Computed values

compound, case, functional, remark, result
elementary step CH2CH* → CH2* + CH* on the Ru/Si-terminated (110) surface of RuSi in the CsCl structure type, -, optB88-vdW//rev-vdW-DF2, the same calculation in rev-vdW-DF2 missed its lab check, activation energy (E_a) relative to the adsorbed reactant state 1.56 eV
Si–O bond cleavage in Si(OSiH3)F2-OSiH3 (a cluster model of SiO2) by H2SO4 in aqueous solution, "3 further explicit waters, etchant at 1 mol/L, its parts already together, associative path", LC-ωPBE-D3(BJ)/SMD//B3LYP-D4, this method missed its lab check, Gibbs free energy barrier at 25 °C (largest rise from the reactants or any preceding minimum) 70.7 kJ/mol; common logarithm of the transition-state theory (TST) rate per bond per second with 1 molar pre-associated etchant at 25 °C 0.4
"BMe3 adsorbed on Si(100)-(2×1), with one Cl on each dimer atom", "coverage 0.85 per nm², intact", RPBE-D3//r2SCAN+rVV10, not checked against measurements, "adsorption energy, defined as E(adsorbate/surface) − E(surface) − E(free adsorbate) -0.25 eV"
BaTiO3 (perovskite), "stress-free, space group R3m, pseudocubic axes a ≤ b ≤ c, single domain at 0 K and fixed strain", r2SCAN+rVV10 with its own Born charges and ε∞, "this method missed its lab check; the cell is polar, so this may be a frozen ferroelectric's response", ε_s along a 47.7; static permittivity ε_b 47.7; static k value in the c direction 46.5